DFT results

* bare (001) surface of C54-TiSi₂, surface Ti atom (bonded to 8 Si, and to N of the adsorbate; 0.1 Å above the adsorbate-free surface's top heavy atom; one of 2 alike) beside intact adsorbed HfCp(NMe2)3, coverage 0.64 per nm²: r2SCAN+rVV10 (remark: the thin slab distorts; the surface is metastable, as it has a lower form; partly dissociated, with a bond stretched by over 18%; at best metastable, as a reacted form is lower) shortest bond length Ti-Si 2.66 Å, longest bond length Ti-Si 2.89 Å, bond length Ti-N (to the adsorbate) 2.17 Å